First-principles data

compound	symmetry	system	method	remark	result	measured
BaSnTi<sub>2</sub>O<sub>6</sub>	#38	-	DFT (PBEsol)	without LO-TO splitting	highest Γ-point phonon frequency 679 cm⁻¹	-
HfSSe	-	two-dimensional (2D) nanosheet	HSE06@PBE	-	computed lowest direct bandgap 2.573 eV	-
zincblende AlP	#216	-	r2SCAN meta-GGA	without LO-TO splitting	highest Γ-point phonon frequency 440 cm⁻¹	zone-centre TO phonon 54.5 meV (zincblende)
BaCl<sub>2</sub>	#62	-	HSE06@PBE	-	computed lowest direct bandgap 6.328 eV	-
ordered Cd<sub>0.5</sub>Zn<sub>0.5</sub>Se	#115	-	PBE+D4	-	volume per atom 25.8 Å³/atom	-
ZrTi3O8	Cmmm	-	DFT (PBE)	-	maximum first-shell Zr–neighbour separation r<sub>max</sub> 2.101 Å	-
GeSe	-	two-dimensional (2D) nanosheet, uniaxially strained in-plane by -2%, normal to a shortest lattice vector	DFT (PBEsol)	-	in-plane transverse strain 0.848 %	-
polar orthorhombic HfO<sub>2</sub>	#29	-	HSEsol	-	computed bandgap energy 6.01 eV	HfO2 (phase not stated): band gap 5.8 eV (approximate value)
Pb<sub>2</sub>Ti<sub>2</sub>P<sub>3</sub>F<sub>3</sub>	#47	-4.5% (001) biaxial strain	DFT (PBE)	-	density of states N(E) averaged over approximately E<sub>F</sub> ± 0.2 eV 0.321 states/eV per atom	-
Sr2ZrSnO6	P4/mbm	-	r2SCAN meta-GGA	doubtful	hole effective mass m<sub>h</sub>* harmonically averaged over directions 2.217 mₑ	-
Ga<sub>4</sub>PN<sub>3</sub>	#215	-	MACE-MPA-0 (machine-learned potential)	-	enthalpy of formation -0.27 eV/atom	-
zincblende Si<sub>0.5</sub>Ge<sub>0.5</sub>	-	at 4 gigapascals	vdW-DF-C09	-	modulus of rigidity (Hill average) 58.21 GPa; VRH Young's modulus 145.2 GPa; elastic stiffness coefficient c<sub>11</sub> 151.3 GPa; elastic stiffness coefficient c<sub>12</sub> 67.92 GPa; elastic stiffness coefficient c<sub>44</sub> 72.81 GPa	-